DFT results

Formula & Symmetry & Case & Theory & Result \\
\hline
Nb$_{3}$WMo$_{4}$ & #123 & - & DFT-HSE06 & N(E) within ~0.2 eV of E$_{F}$ 0.446 states/eV per atom \\
ScHf$_{2}$N & #65 & fixed ScTi$_{2}$N cell & DFT-r2SCAN & N(E) within ~0.2 eV of E$_{F}$ 0.677 states/eV per atom; Fermi-surface average of v$_{F}$ 3.994 10⁵ m/s; intraband plasma frequency ω$_{p}$ (isotropic average) 5.089 eV; direction-averaged ρλ 9.466 10⁻¹⁶ Ω m² \\
TaZrCN & #160 & - & LDA (VWN) & N(E) within ~0.2 eV of E$_{F}$ 0.306 states/eV per atom; Fermi-surface average of v$_{F}$ 7.321 10⁵ m/s \\
BaCaMg & #107 & +1% biaxial strain parallel to (110) & MS1 & N(E) within ~0.2 eV of E$_{F}$ 1.095 states/eV per atom; Fermi-surface average of v$_{F}$ 3.284 10⁵ m/s; strain energy per atom 0.716 meV/atom; mean in-plane normal stress in the tension-positive convention 0.351 GPa \\
HfZr3O & Pm-3m & - & BEEF-vdW & N(E) within ~0.2 eV of E$_{F}$ 0.785 states/eV per atom \\
NiCu$_{3}$In$_{2}$ & #164 & ε$_{biax}$ = +2.4% in the (10$\bar{1}$0) plane, all other strains zero & DFT-HSE06 & N(E) within ~0.2 eV of E$_{F}$ 0.266 states/eV per atom; strain energy per atom 12.40 meV/atom; mean in-plane normal stress in the tension-positive convention 5.270 GPa \\
ordered Nb$_{2}$W$_{0.5}$Mo$_{0.5}$ & #164 & - & DFT-PBEsol & N(E) within ~0.2 eV of E$_{F}$ 0.925 states/eV per atom; intraband plasma frequency ω$_{p}$ (isotropic average) 7.872 eV; ab-plane unscreened plasma frequency 7.903 eV; ħω_p,c 7.809 eV; direction-averaged ρλ 5.761 10⁻¹⁶ Ω m²; in-plane ρ$_{0}$ × λ (⊥ c) 5.694 10⁻¹⁶ Ω m² \\
WNi4 & I4/mmm & on the lattice of WRh4 & DFT (LDA) & N(E) within ~0.2 eV of E$_{F}$ 1.699 states/eV per atom; spin polarisation of the electronic states near the Fermi level -48.26 %; max. atomic spin moment m$_{s}$ 0.534 μ_B \\
MnZn$_{5}$ & #65 & - & LDA+SOC & N(E) within ~0.2 eV of E$_{F}$ 0.443 states/eV per atom; max. atomic spin moment m$_{s}$ 2.676 μ_B; maximum absolute local orbital moment 0.020 μ_B \\
SrCu2Al3 & P6/mmm & - & AM05 & N(E) within ~0.2 eV of E$_{F}$ 0.308 states/eV per atom \\
InSnSb & F-43m & - & DFT-HSE06 & N(E) within ~0.2 eV of E$_{F}$ 0.604 states/eV per atom; Fermi-surface average of v$_{F}$ 10.35 10⁵ m/s \\
CoCuSn4 & P4/mmm & - & DFT-PBEsol & N(E) within ~0.2 eV of E$_{F}$ 0.450 states/eV per atom; intraband plasma frequency ω$_{p}$ (isotropic average) 4.971 eV; ab-plane unscreened plasma frequency 4.788 eV; ħω_p,c 5.318 eV; direction-averaged ρλ 14.40 10⁻¹⁶ Ω m²; in-plane ρ$_{0}$ × λ (⊥ c) 15.80 10⁻¹⁶ Ω m² \\
TaW$_{2}$MoN$_{4}$ & #25 & - & HISS & N(E) within ~0.2 eV of E$_{F}$ 0.326 states/eV per atom \\
CdZnGe$_{2}$Bi$_{4}$ & #82 & -1.5% biaxial strain parallel to (001) & DFT-r2SCAN & N(E) within ~0.2 eV of E$_{F}$ 0.083 states/eV per atom; strain energy per atom 2.403 meV/atom; mean in-plane normal stress in the tension-positive convention -0.786 GPa \\
Cd$_{3}$GeN & #221 & - & DFT-r2SCAN & N(E) within ~0.2 eV of E$_{F}$ 0.462 states/eV per atom \\
VNbP$_{2}$ & #26 & fixed VWP$_{2}$ cell & DFT-PBEsol & N(E) within ~0.2 eV of E$_{F}$ 0.394 states/eV per atom \\
Y$_{2}$Zn$_{3}$Al & #8 & - & HISS & N(E) within ~0.2 eV of E$_{F}$ 0.396 states/eV per atom \\
Ta6NiPt3 & Amm2 & +1.5% biaxial strain in the (100) plane & DFT-PBEsol & N(E) within ~0.2 eV of E$_{F}$ 0.780 states/eV per atom; strain energy per atom 8.830 meV/atom; mean in-plane normal stress in the tension-positive convention 5.556 GPa \\
SrSbAs & #156 & fixed BaSbAs cell & DFT-r2SCAN & N(E) within ~0.2 eV of E$_{F}$ 0.255 states/eV per atom; intraband plasma frequency ω$_{p}$ (isotropic average) 2.666 eV; ab-plane unscreened plasma frequency 3.187 eV; ħω_p,c 1.003 eV; direction-averaged ρλ 51.55 10⁻¹⁶ Ω m²; in-plane ρ$_{0}$ × λ (⊥ c) 38.40 10⁻¹⁶ Ω m² \\
HfSnS$_{2}$Te$_{2}$ & #156 & - & DFT (LDA) & N(E) within ~0.2 eV of E$_{F}$ 0.282 states/eV per atom \\
TiPtAl & #194 & - & WC & N(E) within ~0.2 eV of E$_{F}$ 0.688 states/eV per atom \\
Mg$_{4}$AlSn & #123 & - & r²SCAN+SOC & N(E) within ~0.2 eV of E$_{F}$ 0.332 states/eV per atom \\
WNb2C3 & Amm2 & - & HSE12s & N(E) within ~0.2 eV of E$_{F}$ 0.438 states/eV per atom \\
YRhAuAg & #47 & - & rev-vdW-DF2 & N(E) within ~0.2 eV of E$_{F}$ 0.122 states/eV per atom \\
ordered Ta$_{0.5}$Nb$_{0.5}$Mo$_{3}$ & #38 & - & SOGGA & N(E) within ~0.2 eV of E$_{F}$ 0.498 states/eV per atom \\
CaAg$_{2}$In & #225 & - & LDA (VWN) & N(E) within ~0.2 eV of E$_{F}$ 0.436 states/eV per atom \\
RuIr$_{5}$ & #65 & +1% biaxial strain parallel to (001) & DFT-r2SCAN & N(E) within ~0.2 eV of E$_{F}$ 0.849 states/eV per atom; strain energy per atom 5.778 meV/atom; mean in-plane normal stress in the tension-positive convention 6.396 GPa \\
TaPt & #123 & - & MS0 & N(E) within ~0.2 eV of E$_{F}$ 0.500 states/eV per atom; Fermi-surface average of v$_{F}$ 6.586 10⁵ m/s \\
Lu$_{2}$IrNi$_{3}$ & #166 & - & DFT-PBEsol & N(E) within ~0.2 eV of E$_{F}$ 0.918 states/eV per atom; shear modulus (VRH average) 65.79 GPa; E$_{VRH}$ 174.6 GPa; elastic tensor component C$_{11}$ 259.1 GPa; elastic tensor component C$_{12}$ 129.2 GPa; elastic tensor component C$_{13}$ 115.3 GPa \\
ordered NdP$_{0.5}$Sb$_{0.5}$ & #123 & fixed La$_{2}$PSb cell & DFT-HSE06 & N(E) within ~0.2 eV of E$_{F}$ 0.028 states/eV per atom; spin polarisation of the electronic states near the Fermi level -11.76 %; max. atomic spin moment m$_{s}$ 3.037 μ_B \\
Mg$_{2}$NbPd$_{3}$ & #123 & - & DFT-PBEsol & N(E) within ~0.2 eV of E$_{F}$ 0.450 states/eV per atom; shear modulus (VRH average) 62.74 GPa; E$_{VRH}$ 162.6 GPa; elastic tensor component C$_{11}$ 232.8 GPa; elastic tensor component C$_{12}$ 71.18 GPa; elastic tensor component C$_{13}$ 105.2 GPa \\
Sc$_{2}$GaC & #160 & - & DFT-HSE06 & N(E) within ~0.2 eV of E$_{F}$ 0.294 states/eV per atom; Fermi-surface average of v$_{F}$ 4.884 10⁵ m/s \\